{"formula": "LiBaInBi2", "sg": "No. 119", "xc": "r2SCAN+rVV10", "bulk modulus [GPa]": 36}
{"formula": "CrB-type LuGa", "xc": "r2SCAN", "remark": "the magnetic order is undecided", "largest atomic moment [μB]": 0.07, "magnetisation [T]": 0.05, "size of the spin polarisation at Fermi level [%]": 27, "lead of parallel spins over the best other order [meV per magnetic atom]": 3}
{"formula": "Ca3Ga(BO3)3", "sg": "R-3", "xc": "r2SCAN", "density [g/cm³]": 3.62, "energy above competing phases [meV/atom]": 26, "cohesive energy [eV/atom]": 6.21}
{"formula": "KLiMn2Si4O12", "sg": "No. 12", "xc": "r2SCAN+U", "largest atomic moment [μB]": 3.26, "magnetisation [T]": 0.00, "lead of parallel spins over the best other order [meV per magnetic atom]": -60}
{"formula": "Fe6CoGe", "sg": "No. 160", "case": "(11-20) slab", "xc": "r2SCAN", "work function [eV]": 4.8}
{"formula": "Hg3S2F2", "sg": "No. 199", "xc": "r2SCAN+rVV10", "shear modulus [GPa]": 11, "Young's modulus [GPa]": 30}
{"formula": "fingerite (Cu11V6O26)", "xc": "r2SCAN+U", "net moment [μB/atom]": 0.0}
{"formula": "Cs4InI5", "sg": "No. 75", "xc": "r2SCAN+rVV10", "volume [Å³/atom]": 45}
{"formula": "Li2Mn3O7", "sg": "No. 2", "xc": "r2SCAN+U", "volume [Å³/atom]": 10}
{"formula": "Sr3CaSi4O12", "sg": "No. 5", "xc": "r2SCAN", "net moment [μB/atom]": 0.0}
{"formula": "zinc-blende AlAs", "xc": "derived from the RPA on a second structure type (on r2SCAN's orbitals)", "absolute RPA energy difference from the rock-salt form [meV per atom]": 355}
{"formula": "Sr3PN", "sg": "Pm-3m", "case": "(210) surface", "xc": "r2SCAN", "remark": "may be polar", "surface energy [J/m2]": 0.7}
{"formula": "Ga8As7P", "sg": "No. 216", "case": "(100) slab", "xc": "r2SCAN", "surface energy [J/m2]": 1.0}
{"formula": "CuAlSeS", "sg": "No. 25", "xc": "HSE06", "computed band gap [eV]": 2.3}
{"formula": "Ti5MoN6", "sg": "No. 194", "xc": "r2SCAN", "energy of formation [eV/atom]": -1.6}
{"formula": "BaAl2O(BO3)2", "sg": "R32", "case": "(0001) surface", "xc": "r2SCAN", "surface energy [J/m2]": 0.8}